Simulation summary

Fe2MgP2 in I4/mmm by r2SCAN → 3d orbital population per Fe atom (occupied states) 7.1, normalized first moment of the occupied Fe 3d projected density of states about E_F -2.36 eV, 3p orbital population per P atom (occupied states) 3.8, normalized first moment of the occupied P 3p projected density of states about E_F -5.47 eV